Simulation summary

Compound  Symmetry  Case  Functional  Remark  Result
HfZrSn  No. 129  -  MACE-MPA-0 (machine-learned potential)  -  elastic constant C44 34.16 GPa; Poisson's ratio (Hill average) 0.352
Ca5Pt2  No. 15  -  PBEsol  -  volume 28.0 Å³ per atom
ScRh3B2  No. 191  -  r2SCAN  -  density of states within about 0.4 eV of the Fermi level 0.393 states/eV per atom
MgSnP2O8  No. 12  -  PBEsol  -  hole mass (harmonic mean over directions) 1.972 m_e; median energy of the optical transitions 11.00 eV
Ca3Mn2O7  Cmc21  Re substituting for Mn, 1 in 8  r2SCAN  not the ground state; doubtful: the moment doesn't fit the electron count, so bands are partly filled on this k-mesh  net spin moment of the cell 23.78 μB; largest spin moment on one atom 2.921 μB
Ti8Ta  No. 139  (110) face, 6.1 Å thick film  vdW-DF-C09  -  density of states within about 0.2 eV of the Fermi level 2.018 states/eV per atom
Sc2TiSnN  No. 123  As_N defect, on 1 of 6 sublattice sites  r2SCAN  -  density of states within about 0.4 eV of the Fermi level 0.828 states/eV per atom
Ga2AlAs3  No. 119  Sn_Ga defect, biaxial ε∥ = -1.2% on (001), doping level 1/10  PBEsol  -  substitution energy 1.44 eV
Ba2PtAl  No. 160  -  r2SCAN  -  energy of formation -0.67 eV per atom
In2SnGeTe4  No. 10  -  r2SCAN+SOC  -  energy of formation -0.23 eV per atom
Ba2MgSbO6  No. 225  Sb_i^× defect, supercell size: 30 atoms, reference: pure elements  r2SCAN  -  defect formation energy 0.20 eV
ZrNi2Sn  No. 194  (10-10) face, 3.7 Å thick film  PET-OMat-S (machine-learned potential)  -  surface energy 2.03 J/m²